First-principles data

We ran r²SCAN+rVV10 on ZnGa2SiSb4 [I-4] (temperature: 300) and found that its r2SCAN-BTE phonon thermal conductivity at 300 K, maximised over all directions is 24.15 W m-1 K-1, its r2SCAN-BTE orientationally averaged lattice thermal conductivity at 300 K in the isotopically pure limit is 23.87 W m-1 K-1, its four-phonon scattering fraction for heat-carrying modes at 300 K from the Boltzmann transport equation with r2SCAN is 14.8 %, its mean free path above which phonons carry half of the heat at 300 K (Boltzmann transport, r²SCAN) is 479.9 nm, its κ_ph,a (300 K, r2SCAN BTE) is 24.15 W m-1 K-1 and its BTE-calculated b-direction phonon thermal conductivity κ_ph at 300 K in r2SCAN is 24.15 W m-1 K-1.

We ran r²SCAN on Hg1 In2 Te4 [R3, #146] and found that its compression modulus is 20 GPa. In experiments on Hg1 In2 Te4 (defect stannite, I-42m), the bulk modulus is 29.9 GPa (single crystal, ultrasonic pulse superposition).